DFT results

| Formula | Case | Method | Remark | Result |
|---|---|---|---|---|
| amorphous SiO2 capacitor with W(110) electrodes and 1.8 excess O atoms per nm² | added Al atom (bonded to 4 O at 1.72 to 1.83 Å; 3.0 Å into the amorphous SiO2 from the electrode's outer plane) at Al on Si's site (3.0 Å into the amorphous SiO2 from the electrode's outer plane) in a stack | PBEsol ΔSCF on r2SCAN geometries | atoms' shifts narrowly missed their lab check; one small model of the interface; the stack has a lower, rebuilt form; includes a wider rearrangement of the stack; the oxide's binding energies are probably too high | Al 2p core-electron binding energy (CEBE) from the Fermi level, with one-line calibration to experiment 74.99 eV |
| layer of (001)-oriented m-HfO2 with an amorphous SiO2 underlayer | added Al atom (bonded to 3 O at 1.90 to 2.03 Å and 1 Al at 2.69 Å; 1.3 Å into the monoclinic HfO2 from the interface) at an O vacancy with 2 Al in place of 2 Hf beside it (charge -2; 1.3 Å into the monoclinic HfO2 from the interface) in a stack | r2SCAN ΔSCF on HSE06 geometries | atoms' shifts narrowly missed their lab check; one small model of the interface; includes a wider rearrangement of the stack | core-level Al 2p binding energy (from the valence band maximum of monoclinic HfO2, calibrated to one measured line) 70.91 eV |
| amorphous Al2O3 film between (110)-oriented molybdenum electrodes | Al atom (bonded to 3 O at 1.81 to 1.83 Å and 1 Mo at 2.70 Å; 2.3 Å into the amorphous Al2O3 from the electrode's outer plane) in a stack | r2SCAN ΔSCF | atoms' shifts narrowly missed their lab check; one small model of the interface; the stack has a lower, rebuilt form; the oxide's binding energies are probably too high | Al 2p core-electron binding energy (CEBE) from the Fermi level, with one-line calibration to experiment 73.93 eV |
| TiN(001)/amorphous SiO2/TiN(001) with an excess of 1.7 O atoms nm⁻² | added Al atom (bonded to 2 O at 1.79 to 1.82 Å and 1 Ti at 2.99 Å; 2.0 Å into the amorphous SiO2 from the electrode's outer plane) at Al on N's site (2.0 Å into the amorphous SiO2 from the electrode's outer plane) in a stack | LAK ΔSCF on r2SCAN geometries | atoms' shifts narrowly missed their lab check; one small model of the interface; atoms move off their sites; the oxide's binding energies are probably too high | Al 2p core-electron binding energy (CEBE) from the Fermi level, with one-line calibration to experiment 73.44 eV |